At the r²SCAN level, wurtzite AlN with Y on 33.3% of the cation sites ((0001) film at +2% biaxial strain, one quasi-random Al32Y16N48 cell, uniform polarization reversal through the layered hexagonal structure) (remark: not checked against measurements) shows a switching barrier of 239.4 meV per formula unit and an energy of the reversed state relative to the start, with the dopants left in place of 0.8 meV per formula unit.
According to PBEsol, wurtzite AlN co-doped with Sr (4.17% of cation sites) and Ti (4.17% of cation sites) (fully relaxed, one Al44Sr2Ti2N48 SQS, uniform switching through the layered hexagonal (P6_3/mmc) structure) (remark: not checked against measurements) has a switching barrier of 201.0 meV per formula unit, an energy of the reversed state relative to the start, with the dopants left in place of 7.9 meV per formula unit and a spontaneous polarization (half the charge switched along c) of 129.5 μC/cm².
At the PBEsol level, HfO2:Y (Pca2₁, 12.5% cation-site substitution, 3.12% of O sites vacant for charge balance) (uniform switching with polar-spacer interchange, (001) film, ε_biax = 0%, one quasirandom Hf28Y4O62 cell) (remark: not checked against measurements) shows a switching barrier of 47.3 meV per formula unit, an energy of the reversed state relative to the start, with the dopants left in place of 41.3 meV per formula unit and a spontaneous polarization (half the charge switched along c) of 42.6 μC/cm².
According to r²SCAN, polar orthorhombic (Pca21) ZrO2 with Nd on 6.25% of the cation sites and compensating vacancies on 1.56% of the O sites ((001) film at -2% biaxial strain, one quasi-random Zr30Nd2O63 cell, lowest unconstrained path found for polarization reversal in 32 formula units) (remark: not checked against measurements) has a switching barrier of 32.4 meV per formula unit.
According to r2SCAN+rVV10, polar orthorhombic (Pca21) ZrO2 with Ce on 12.5% of the cation sites ((111) film at -2% biaxial strain, one quasi-random Zr28Ce4O64 cell, lowest unconstrained path found for polarization reversal in 32 formula units) (remark: not checked against measurements) has a switching barrier of 9.0 meV per formula unit.
At the r2SCAN+rVV10 level, Hf0.25Zr0.75O2:La (Pca2₁, 6.25% cation-site substitution, 1.56% of O sites vacant for charge balance) (stress-free, single Zr23Hf7La2O63 special quasirandom structure, collective polarization reversal through the nonpolar tetragonal intermediate) (remark: not checked against measurements) shows a switching barrier of 54.0 meV per formula unit, an energy of the reversed state relative to the start, with the dopants left in place of 42.3 meV per formula unit and a spontaneous polarization (half the charge switched along c) of 46.8 μC/cm².
At the r²SCAN level, w-AlN with 8.33% P on the anion sublattice (σ = 0, Al48P4N44 cell, uniform +P → layered hexagonal → −P switching) (remark: not checked against measurements) shows a switching barrier of 365.0 meV per formula unit, an energy of the reversed state relative to the start, with the dopants left in place of 0.0 meV per formula unit and a spontaneous polarization (half the charge switched along c) of 127.0 μC/cm².
At the r²SCAN level, polar orthorhombic (Pca21) ZrO2 with Zn on 3.12% of the cation sites and W on 3.12% of the cation sites (stress-free, one quasi-random Zr30ZnWO64 cell, uniform polarization reversal with oxygen crossing the cation planes, through Pbcm) (remark: not checked against measurements) shows a switching barrier of 139.2 meV per formula unit, an energy of the reversed state relative to the start, with the dopants left in place of -1.1 meV per formula unit and a spontaneous polarization (half the charge switched along c) of 70.1 μC/cm².
According to LDA, wurtzite GaN with Fe on 8.33% of the cation sites (stress-free, one quasi-random Ga44Fe4N48 cell, uniform polarization reversal through the layered hexagonal structure) (remark: not checked against measurements; an electronic state is unsure) has a switching barrier of 439.5 meV per formula unit and an energy of the reversed state relative to the start, with the dopants left in place of 0.0 meV per formula unit.
According to PBEsol, wurtzite GaN co-doped with Ca (8.33% of cation sites) and Nb (4.17% of cation sites) (fully relaxed, one Ga42Ca4Nb2N48 SQS, uniform switching through the layered hexagonal (P6_3/mmc) structure) (remark: not checked against measurements) has a switching barrier of 350.0 meV per formula unit, an energy of the reversed state relative to the start, with the dopants left in place of 3.8 meV per formula unit and a spontaneous polarization (half the charge switched along c) of 126.4 μC/cm².
According to PBEsol, wurtzite GaN co-doped with Zn (12.5% of cation sites) and Ge (12.5% of cation sites) (fully relaxed, one Ga36Zn6Ge6N48 SQS, uniform switching through the layered hexagonal (P6_3/mmc) structure) (remark: not checked against measurements) has a switching barrier of 426.5 meV per formula unit, an energy of the reversed state relative to the start, with the dopants left in place of -0.5 meV per formula unit and a spontaneous polarization (half the charge switched along c) of 133.9 μC/cm².
At the PBEsol level, HfO2:Gd (Pca2₁, 6.25% cation-site substitution, 1.56% of O sites vacant for charge balance) (Hf30Gd2O63 SQS (one configuration), (001) film strained biaxially by +1%, collective polarization reversal, anions crossing the cation planes, Pbcm-mediated) (remark: not checked against measurements) shows a switching barrier of 163.9 meV per formula unit, an energy of the reversed state relative to the start, with the dopants left in place of 3.7 meV per formula unit and a spontaneous polarization (half the charge switched along c) of 67.8 μC/cm².
According to r²SCAN, ZrO2:In (Pca2₁, 6.25% cation-site substitution, 1.56% of O sites vacant for charge balance) (Zr30In2O63 SQS (one configuration), (111) film strained biaxially by 0%, collective polarization reversal, anions crossing the cation planes, Pbcm-mediated) (remark: not checked against measurements) has a switching barrier of 158.1 meV per formula unit, an energy of the reversed state relative to the start, with the dopants left in place of 11.0 meV per formula unit and a spontaneous polarization (half the charge switched along c) of 68.5 μC/cm².
At the r2SCAN+rVV10 level, La–Ce co-doped polar o-phase Hf0.5Zr0.5O2 (Pca2_1) with La on 6.25% and Ce on 3.12% of cation sites, compensated by vacancies on 1.56% of O sites (σ = 0, one Zr15Hf14La2CeO63 SQS supercell, coherent polarization reversal with polar/spacer layer exchange) (remark: not checked against measurements) shows a switching barrier of 45.1 meV per formula unit, an energy of the reversed state relative to the start, with the dopants left in place of 17.6 meV per formula unit and a spontaneous polarization (half the charge switched along c) of 44.7 μC/cm².
According to PBEsol, HfO2:Li (Pca2₁, 6.25% cation-site substitution, 4.69% of O sites vacant for charge balance) (σ = 0, Hf30Li2O61 SQS (one configuration), homogeneous P reversal through Pbcm, O anions traversing the metal planes) (remark: not checked against measurements) has a switching barrier of 170.3 meV per formula unit, an energy of the reversed state relative to the start, with the dopants left in place of 23.9 meV per formula unit and a spontaneous polarization (half the charge switched along c) of 69.3 μC/cm².
At the r2SCAN+rVV10 level, wurtzite AlN with Zn on 16.7% of the cation sites and Si on 16.7% of the cation sites ((0001) film at -3% biaxial strain, one quasi-random Al32Zn8Si8N48 cell, lowest unconstrained path found for polarization reversal in 48 formula units) (remark: not checked against measurements) shows a switching barrier of 99.2 meV per formula unit.
According to r2SCAN+rVV10, cation-codoped polar orthorhombic Hf0.5Zr0.5O2 containing Al (12.5% of cation sites) and W (6.25% of cation sites) (σ = 0, Hf13Zr13Al4W2O64 SQS (one configuration), homogeneous P reversal through Pbcm, O anions traversing the metal planes) (remark: not checked against measurements) has a switching barrier of 159.3 meV per formula unit, an energy of the reversed state relative to the start, with the dopants left in place of 2.8 meV per formula unit and a spontaneous polarization (half the charge switched along c) of 82.4 μC/cm².
At the r²SCAN level, ZrO2:Lu (Pca2₁, 6.25% cation-site substitution, 1.56% of O sites vacant for charge balance) ((111) film, in-plane biaxial strain +2%, a single quasi-random Zr30Lu2O63 configuration, best (lowest) unconstrained path found for reversing P in 32 f.u.) (remark: not checked against measurements) shows a switching barrier of 11.0 meV per formula unit.
According to LDA, wurtzite-type ZnO containing Ga at 4.17% of cation sites and charge-balancing cation vacancies at 2.08% of cation sites (zero stress, single Zn45Ga2O48 SQS, lowest-energy unconstrained switching path found, 48 f.u. reversed) (remark: not checked against measurements) has a switching barrier of 53.8 meV per formula unit.
At the r²SCAN level, wurtzite AlN co-doped with B (12.5% of cation sites) and La (12.5% of cation sites) (zero stress, single Al36B6La6N48 SQS, lowest-energy unconstrained switching path found, 48 f.u. reversed) (remark: not checked against measurements) shows a switching barrier of 28.1 meV per formula unit.
According to r2SCAN+rVV10, wurtzite-type Al0.75Sc0.25N containing Zr at 6.25% of cation sites and charge-balancing cation vacancies at 2.08% of cation sites ((0001) film, in-plane biaxial strain 0%, a single quasi-random Al32Sc12Zr3N48 configuration, best (lowest) unconstrained path found for reversing P in 48 f.u.) (remark: not checked against measurements) has a switching barrier of 57.1 meV per formula unit.
At the r2SCAN+rVV10 level, HfO2:Be (Pca2₁, 3.12% cation-site substitution, 1.56% of O sites vacant for charge balance) (uniform switching with polar-spacer interchange, (001) film, ε_biax = 0%, one quasirandom Hf31BeO63 cell) (remark: not checked against measurements) shows a switching barrier of 53.9 meV per formula unit, an energy of the reversed state relative to the start, with the dopants left in place of -0.9 meV per formula unit and a spontaneous polarization (half the charge switched along c) of 47.4 μC/cm².
According to r2SCAN+rVV10, wurtzite Al0.67Sc0.33N co-doped with Ca (4.17% of cation sites) and Hf (4.17% of cation sites) (zero stress, single Al28Sc16Hf2Ca2N48 SQS, lowest-energy unconstrained switching path found, 48 f.u. reversed) (remark: not checked against measurements) has a switching barrier of 55.9 meV per formula unit.
According to PBEsol, cation-codoped polar orthorhombic HfO2 containing Sr (3.12% of cation sites) and Mo (3.12% of cation sites) (zero stress, single Hf30SrMoO64 SQS, lowest-energy unconstrained switching path found, 32 f.u. reversed) (remark: not checked against measurements) has a switching barrier of 37.0 meV per formula unit.